First-principles data

Formula; Space group; Case; Method; Remark; Result
BeCdSn2As4; I-4, no. 82; -; rSCAN; doubtful: it includes the strain energy of another functional's geometry; ΔHf -0.21 eV/atom
ordered Mg0.5Hg0.5SnP2; I-4, no. 82; -1.6% strain applied along the [001] axis; vdW-DF-cx; -; atomic volume 25.3 Å³/atom
Ga4AlAs3N2; C2; -; DFT-PBEsol; -; "hole effective mass mh* harmonically averaged over directions 0.877 m₀; Voigt–Reuss–Hill shear modulus 57.07 GPa; isotropic Young's modulus in the Voigt–Reuss–Hill (VRH) scheme 144.2 GPa; highest Gamma-point phonon wavenumber of the calculated cell 583.8 cm⁻¹; enthalpy of mixing ΔH_mix from the I-4 end members Ga4AlN5 and Ga4AlAs5 152.1 meV per atom; isotropic Poisson ratio (VRH) 0.263"
Tl4H2SeSBr2; Pm, no. 6; -; DFT-PBEsol; -; "hole effective mass mh* harmonically averaged over directions 0.476 m₀; highest Gamma-point phonon wavenumber of the calculated cell 2490 cm⁻¹; enthalpy of mixing ΔH_mix from the P21/m end members Tl2HSBr and Tl2HSeBr 1.000 meV per atom"
ordered Mg0.25Zn0.75Se; Pm, no. 6; lattice fixed to that of MgZn3S4; vdW-DF3-opt1; -; theoretical smallest direct gap 2.098 eV
V2Mn; I4/mmm, no. 139; -; r²SCAN+rVV10; -; theoretical energy band gap 0.00 eV
BaCdPt2Ga; I-4m2, no. 119; -; AM05; -; atomic volume 22.0 Å³/atom
NiCuAl; Cmcm, no. 63; -; DFT-PBEsol; without LO-TO splitting; highest-frequency Γ mode without LO–TO splitting 344 cm⁻¹
InAlTe3; C2/m; -; PBEsol+D3(BJ); -; theoretical energy band gap 0.24 eV
MnFeIrSn; Pmmm, no. 47; -; DFT (LDA); -; magnetic moment 1.05 μ_B/atom
TiPd7; I4/mmm, no. 139; -; DFT (r2SCAN); -; theoretical energy band gap 0.00 eV
ScPd2Cu; P4/mmm, no. 123; -; DFT (LDA); -; "density of states within about 0.2 eV of the Fermi energy 0.383 states/eV per atom; average Fermi velocity 2.398 10⁵ m/s"
Ba4MgS5; R-3m, no. 166; -; mBEEF; -; average electron effective mass 0.52 m₀
TaV5W2; I4/mmm, no. 139; -; DFT-PBEsol; -; K0 228 GPa
Ti2SnPtS8; P3m1, no. 156; -; DFT (r2SCAN); -; average electron effective mass 0.93 m₀
Ru2InSn; P4/mmm, no. 123; -; hybrid DFT (HSE06); -; "density of states within about 0.2 eV of the Fermi energy 0.237 states/eV per atom; Voigt–Reuss–Hill shear modulus 102.2 GPa; isotropic Young's modulus in the Voigt–Reuss–Hill (VRH) scheme 261.9 GPa; elastic stiffness c11 332.4 GPa; elastic stiffness c12 136.2 GPa; elastic stiffness c13 128.8 GPa"